SiO2/GaN(1-100) stack, Ga atom (bonded to 1 H at 1.54 Å and 3 N at 1.97 to 2.01 Å; bonded to the added H; 0.7 Å into the GaN from the interface) at an N vacancy with added 2 H (charge 0; spin moment 1 μB; 0.3 Å into the amorphous SiO2 from the interface) in a stack; PBEsol ΔSCF on HSE06 geometries (remark: atoms' shifts narrowly missed their lab check; one small model of the interface; atoms move off their sites; a lower structure may be missing); initial-state component of the Ga 2p CLS vs. the same atom in the defect-free cell: -0.13 eV; screening part of the defect-induced Ga 2p core-level shift (same atom, with vs. without the defect): -0.21 eV